Calculated properties

When the (010) facet of ordered Ga0.6Al0.4P0.8Sb0.2 [Imm2, No. 44] (film thickness 7.9 Å) is calculated with sX-LDA, the ionization potential (IP) is 5.1 eV.

When the (001) surface of BeTl2GeTe4 [I-42m] (6.5 Å film) is calculated with HSE, the avg. NN distance rNN is 2.752 Å, the geometric slab thickness excluding atomic radii is 6.507 Å and the minimum distance between any two atoms is 2.403 Å.

We ran DFT-LDA on a bromine substitutional on selenium (6-fold site) in CsCuZrSe3 [Cmcm, No. 63] (1 of 18 replaced) (remark: doubtful: it includes the strain energy of another functional's geometry) and found that its substitution energy is -0.3 eV.

We ran r²SCAN on the (001) facet of TaNb2 [I4/mmm, No. 139] (film thickness 14.8 Å) and found that its avg. NN distance rNN is 2.813 Å, its geometric slab thickness excluding atomic radii is 12.90 Å and its minimum distance between any two atoms is 2.760 Å.

We ran vdW-DF3-opt1 on the (110) surface of Li2O [Fm-3m] (11.3 Å film) and found that its ionization potential (IP) is 5.2 eV.

When the (100) surface of In2STe2 [Imm2] (8.7 Å film) is calculated with HSE12 (remark: doubtful: it includes the strain energy of another functional's geometry), the specific surface energy is 0.3 J/m^2.

We ran HSE on Ag3Br4Cl [Cm, No. 8] and found that its density of states within about 0.4 eV of the Fermi energy is 0.260 states/eV per atom.

We ran HSE on the (11-20) facet of Nb2VWC3 [R3m, No. 160] (film thickness 7.7 Å) and found that its work function φ is 3.7 eV.

We ran DFT-LDA on a sulfur substitutional on selenium in 1T-hafnium diselenide [P-3m1, No. 164] (1 of 18 replaced) (remark: doubtful: it includes the strain energy of another functional's geometry) and found that its substitution energy is -0.6 eV.

When a neutral hydrogen vacancy in CaAgRhH6 [F-43m, No. 216] (supercell of 72 atoms) is calculated with DD-RSH-CAM, the theoretical gap between the highest occupied and lowest unoccupied levels is 1.528 eV, the net spin magnetic moment per cell is 1 μB and the largest local magnetic moment (spin contribution) is 0.234 μB.

We ran MACE-MPA-0 (machine-learned potential) on Al2Ge2O7 [Fd-3m] and found that its B0 is 217 GPa.

When Zr4CuAu3AlGa3 [R3m, No. 160] is calculated with r²SCAN (remark: doubtful: the gap is so narrow that the bands may be inverted), the directional harmonic mean hole mass ⟨1/mh*⟩⁻¹ is 0.360 m₀.

We ran HSE on Al4AsSb3 [I-42m] and found that its theoretical largest Eg near the Fermi energy is 1.661 eV and its theoretical gap between the highest occupied and lowest unoccupied levels is 1.661 eV.

We ran r2SCAN+rVV10 on Fe6Ge2P [P-62m] and found that its magnetic moment is 1.4 μ_B/atom.

We ran r²SCAN on a lithium substitutional on gold in Mn2AuC [R-3m, No. 166] (dopant: Li, 25%) and found that its a is 2.896 Å, its c is 19.92 Å, its mean dopant-site bond length (CN = 12) is 2.847 Å and its atomic volume change ΔΩ/Ω0 is -1.035 %.

When Ni9Hf4Ti5 [P31m, No. 157] is calculated with r²SCAN, the density of states within about 0.4 eV of the Fermi energy is 0.763 states/eV per atom, the DOS spin polarization near EF is 18.37 %, the largest local magnetic moment (spin contribution) is 0.452 μB and the ΔH_mix relative to NiTi (P31m) and NiHf (P31m) is -3.702 meV per atom.

We ran MACE-MPA-0 (machine-learned potential) on a neutral palladium vacancy in Y2PdAg [P4/mmm, No. 123] (vs. pure elements, 32 atoms/cell) and found that its energy of formation is 2.3 eV.

We ran rev-vdW-DF2 on HfZr2Se3Te2S [Cm, No. 8] and found that its ΔHf is -1.2 eV/atom.

When Mo2HfTaC2N2 [C2/m, No. 12] is calculated with r²SCAN, the density of states within about 0.4 eV of the Fermi energy is 0.429 states/eV per atom.

When F substituting for O (5-fold site) in RbLiCrO4 [P31c] (12.5% F) is calculated with r2SCAN+rVV10, the net spin magnetic moment per cell is 1 μB and the largest local magnetic moment (spin contribution) is 0.839 μB.

When the (001) surface of TiRh2 [Pnma] (15.6 Å film) is calculated with HSE, the density of states within about 0.2 eV of the Fermi energy is 0.465 states/eV per atom.

When an atomically thin sheet of Sb6Se4Te5 [C2/m, No. 12] (1L) is calculated with HSE06+D3(BJ), the theoretical band gap is 0.7 eV.

When W substituting for Te in alpha-TeO2 [P41212] (1 in 8) is calculated with r²SCAN, the substitution energy is -1.0 eV.

We ran GGA-PBEsol on a (100) film of Fe2O3 (about 10 Å thick, with Al for the outermost Fe) and found that its density of states within about 0.2 eV of the Fermi energy is 0.604 states/eV per atom, its DOS spin polarization near EF is -99.47 % and its largest local magnetic moment (spin contribution) is 0.945 μB.